Computed values

| formula | space group | system | theory | remark | result |
|---|---|---|---|---|---|
| hexagonal Ge2Bi2Te5 | - | neutral germanium self-interstitial (Ge(i)), 36 atoms/cell | hybrid DFT (HSE06) | doubtful | net magnetic moment of the simulation cell (spin only) 0.499 μ_B; maximum local spin moment 0.045 μ_B |
| In2Ga5As7 | #1 | neutral vacant arsenic site (Va(As)) (site 7 of 7), 28 atoms/cell | DFT (LDA) | doubtful | net magnetic moment of the simulation cell (spin only) 0.000 μ_B; maximum local spin moment 0.000 μ_B |
| aluminium tantalate | #65 | tungsten atom occupying a tantalum lattice site (W(Ta)), 1/4 substitution | DFT-PBEsol | - | net magnetic moment of the simulation cell (spin only) 0.999 μ_B |
| HfTi3O8 | #8 | nitrogen atom occupying an oxygen lattice site (N(O)) (site 2 of 8), with 6.25% nitrogen | DFT (r2SCAN) | - | net magnetic moment of the simulation cell (spin only) 1 μ_B; maximum local spin moment 0.559 μ_B |